Computed values

## rhombohedral ordered Cs₀.₈K₀.₂H [R3̄m, #166], (112̄0) surface plane, 8.6 Å thick
PET-OMat-S (machine-learned potential) results
γ_surf: 0.17 J/m^2

## tetragonal FeHfGe [I4/mmm, #139], (0 0 1) surface plane, 19.7 Å thick
SevenNet-0 (machine-learned potential) results
γ_surf: 1.40 J/m^2

## SrZnO2 [P3121], (10-10) surface, 11.4 Å film
rigid-ion Morse (force field) results
γ_surf: 1.11 J/m^2

## Pd3Se [Cmcm], (100) surface, 3.8 Å film
optB88-vdW results
remark: doubtful: it includes the strain energy of another functional's geometry
γ_surf: 1.43 J/m^2

## monoclinic In₅Ni₆Mg [C2/m, #12], (1 0 0) surface plane, 19.6 Å thick
DFT (r2SCAN) results
γ_surf: 1.08 J/m^2

## AlBAs2 [R3m], (11-20) surface, 3.7 Å film
DFT-LDA results
remark: doubtful: it includes the strain energy of another functional's geometry
γ_surf: 0.61 J/m^2

## tetragonal RhNb₂ [I4/mcm, #140], (1 0 0) surface plane, 12.4 Å thick
SevenNet-0 (machine-learned potential) results
γ_surf: 2.15 J/m^2

## tetragonal KHBr₂ [I4/mcm, #140], (1 0 0) surface plane, 7.3 Å thick
DFT (r2SCAN) results
γ_surf: 0.10 J/m^2

## monoclinic BiAuSrSe₃ [P2₁/m, #11], (1 1 0) surface plane, 10.8 Å thick
hybrid DFT (HSE06) results
remark: doubtful: it includes the strain energy of another functional's geometry
γ_surf: 0.51 J/m^2

## Cs2BaSn2S4 [C2/m], (010) surface, 4.1 Å film
r2SCAN+SOC results
remark: doubtful: it includes the strain energy of another functional's geometry
γ_surf: 0.23 J/m^2

## Hf4SbAs2P [P-6m2], (11-20) surface, 5.6 Å film
hybrid DFT (HSE06) results
remark: doubtful: it includes the strain energy of another functional's geometry
γ_surf: 1.51 J/m^2

## rhombohedral Al₃Pt₄Sc [R3̄m, #166], (112̄0) surface plane, 6.4 Å thick
DFT (r2SCAN) results
γ_surf: 1.58 J/m^2

## trigonal KRb₂At₃ [P3̄m1, #164], (112̄0) surface plane, 7.8 Å thick
PET-MAD-S 1.6 (machine-learned potential) results
γ_surf: 0.17 J/m^2

## rhombohedral Co₄IrRu₂ [R3m, #160], (112̄0) surface plane, 6.5 Å thick
MACE-MPA-0 (machine-learned potential) results
γ_surf: 2.40 J/m^2

## monoclinic InSrClBr₂ [P2₁/m, #11], (0 1 0) surface plane, 9.4 Å thick
r2SCAN+SOC results
γ_surf: 0.21 J/m^2

## monoclinic Sn₂Sr₅ [C2/c, #15], (0 0 1) surface plane, 12.6 Å thick
DFT (PBEsol) results
γ_surf: 0.64 J/m^2

## tetragonal PdIr₄Sc₅ [P4/mmm, #123], (1 1 0) surface plane, 8.9 Å thick
PET-OMAD-S (machine-learned potential) results
γ_surf: 1.80 J/m^2

## monoclinic PbAg₂Br₄ [C2/m, #12], (1 1 0) surface plane, 8.5 Å thick
HSE03 results
remark: doubtful: it includes the strain energy of another functional's geometry
γ_surf: 0.11 J/m^2

## monoclinic Ga₂In₂La₃ [C2/m, #12], (0 0 1) surface plane, 7.8 Å thick
HISS results
remark: doubtful: it includes the strain energy of another functional's geometry
γ_surf: 0.89 J/m^2

## tetragonal IrCa₄ [I4₁/amd, #141], (0 0 1) surface plane, 6.1 Å thick
PET-MAD-S 1.6 (machine-learned potential) results
γ_surf: 0.53 J/m^2

## orthorhombic tantalum monoboride (TaB) [Cmcm, #63], (1 0 0) surface plane, 4.9 Å thick
DFT (r2SCAN) results
γ_surf: 4.25 J/m^2

## IrCoCuAl [F-43m], (110) surface, 6.2 Å film
SevenNet-0 (machine-learned potential) results
γ_surf: 2.13 J/m^2

## tetragonal TiZr₂O₆ [P4₂/mnm, #136], (0 0 1) surface plane, 14.1 Å thick
OFR2 results
remark: doubtful: it includes the strain energy of another functional's geometry
γ_surf: 2.00 J/m^2

## Rh2In2Sn [P4/mbm], (100) surface, 10.6 Å film
optPBE-vdW results
remark: doubtful: it includes the strain energy of another functional's geometry
γ_surf: 1.15 J/m^2

## orthorhombic V₃B₄ [Immm, #71], (0 1 0) surface plane, 4.5 Å thick
hybrid DFT (HSE06) results
remark: doubtful: it includes the strain energy of another functional's geometry
γ_surf: 4.53 J/m^2

## monoclinic Nb₂TaHf₃C₆ [C2/m, #12], (0 1 0) surface plane, 9.6 Å thick
DFT (r2SCAN) results
γ_surf: 3.54 J/m^2

## orthorhombic In₆AsSb₅ [Amm2, #38], (0 1 0) surface plane, 8.9 Å thick
hybrid DFT (HSE06) results
remark: doubtful: it includes the strain energy of another functional's geometry
γ_surf: 0.40 J/m^2

## monoclinic Yb₂OS₂ [P2₁/c, #14], (0 1 0) surface plane, 6.7 Å thick
r2SCAN+D4 results
remark: doubtful: it includes the strain energy of another functional's geometry
γ_surf: 1.36 J/m^2

## tetragonal VNa₂KO₄ [I4̄2m, #121], (1 0 0) surface plane, 5.7 Å thick
DFT (r2SCAN) results
γ_surf: 0.51 J/m^2

## Pd2Au2AgCu2 [C2/m], (001) surface, 5.9 Å film
DFT (r2SCAN) results
γ_surf: 1.46 J/m^2

## orthorhombic Co₂Mn [Cmcm, #63], (0 1 0) surface plane, 19.0 Å thick
mBEEF results
remark: doubtful: it includes the strain energy of another functional's geometry
γ_surf: 2.04 J/m^2

## tetragonal CoCuCsS₂ [I4̄m2, #119], (1 0 0) surface plane, 3.8 Å thick
DFT (PBEsol) results
γ_surf: 0.39 J/m^2